Computed values

Task: estimate the HISS result for one added water molecule (whole or as two hydroxyls) in amorphous In2O3 (mean over sites beside voids) (remark: a learned potential made the glass; not checked against measurements, and a related check on crystals missed).
Answer: energy of two hydroxyls relative to the intact molecule -0.56 eV

Task: estimate the rev-vdW-DF2 result for a 3-layer stack of InSe in AbbA CaaC AbbA stacking (stacking read from the bottom up, capitals denote anions, electrostatically doped in a symmetric double-gate geometry, carrier temperature 300 K, ions clamped) (remark: not checked against measurements).
Answer: fractional carrier population of layer 1 from the bottom at an n-type doping of 1×10¹³ cm⁻² 0.33, fractional carrier population of layer 2 from the bottom at an n-type doping of 1×10¹³ cm⁻² 0.35, fractional carrier population of layer 3 from the bottom at an n-type doping of 1×10¹³ cm⁻² 0.33, fractional carrier population of layer 1 from the bottom at an n-type doping of 3×10¹³ cm⁻² 0.33, fractional carrier population of layer 2 from the bottom at an n-type doping of 3×10¹³ cm⁻² 0.34 and fractional carrier population of layer 3 from the bottom at an n-type doping of 3×10¹³ cm⁻² 0.33